{"formula": "calcite-type AlBO3", "sg": "R-3c", "xc": "PBE", "m_e* [m_e]": 0.85}
{"formula": "GeSi2N4", "sg": "No. 6", "case": "strained +3% in shear between [010] and [100]", "xc": "MACE-MPA-0 (machine-learned potential)", "strain energy [meV per atom]": 2.754, "τ_shear [GPa]": 2.613}
{"formula": "WN2", "sg": "P63/mmc", "xc": "PBEsol", "computed direct band gap [eV]": 1.747}
{"formula": "Mg3CdZn4O8", "sg": "Pm", "case": "-1.2% biaxial strain in the (001) plane", "xc": "PBE", "strain energy [meV per atom]": 2.064, "average in-plane stress (tensile positive) [GPa]": -1.961}